tetragonal ZrOS (#129) (temperature: 300, carriers: holes, doping: 19) was studied in AMSET in r2SCAN with spin-orbit coupling, where its p-type Seebeck coefficient S (10¹⁹ cm⁻³, 300 K, AMSET) equals 226 μV/K.
LiBiS$_{2}$ (#166) (temperature: 300, bands: hse06, carriers: holes, doping: 19) was studied in AMSET without the carriers' screening of phonons (r2SCAN's bands fitted to HSE06's, with spin-orbit coupling), where its p-type Seebeck coefficient S (10¹⁹ cm⁻³, 300 K, AMSET) equals 273 μV/K, its AMSET power factor S²σ at optimal hole doping at room temperature equals 2.8 μW/(cm K²) and its maximum p-type thermoelectric figure of merit at room temperature (assumed κ$_{L}$) equals 0.07.